r2SCAN+rVV10 predicts that a sheet of Fe2PCl [P4mm] (3 layers) (remark: doubtful) has a workfunction of 3.56 eV.
GGA-PBEsol predicts that In at the Si position (In_Si) (site 1 of 7) in trigonal ordered Sn₀.₁₂₅Si₀.₈₇₅ [P3m1] (site fraction 1/28) has an electronic density of states near the Fermi level (within about 0.4 eV) of 0.118 states/eV per atom.
GGA-PBEsol predicts that a (010) slab of monoclinic TiIrSi₂ [P2₁/m] (4.0 Å thin film) has an electronic density of states near the Fermi level (within about 0.2 eV) of 0.562 states/eV per atom.
GGA-PBEsol predicts that C54 titanium disilicide [Fddd] has an electronic density of states near the Fermi level (within about 0.2 eV) of 0.375 states/eV per atom.